optB88-vdW//rev-vdW-DF2 predicts that the reaction SiHN(C(CH3)(NCH(CH3)2))(CH(CH3)2)* → iPr-amd* + SiH* on Ni/Si-terminated NiSi(010) (axes b < a < c) (iPr-amd: N,N'-diisopropylacetamidinate) (remark: the same calculation in rev-vdW-DF2 missed its lab check) has an activation barrier from the adsorbed reactant of 0.23 eV.

scalar-relativistic r2SCAN predicts that a neutral In atom interacting with a neutral Ta atom in vacuum (lowest-lying state found, unrestricted orbitals) has a net number of unpaired spins (1.6 Å apart) of 4, a net number of unpaired spins (1.8 Å apart) of 2, a net number of unpaired spins (2 Å apart) of 6, a net number of unpaired spins (2.2 Å apart) of 6, a net number of unpaired spins (2.4 Å apart) of 6 and a net number of unpaired spins (2.6 Å apart) of 4.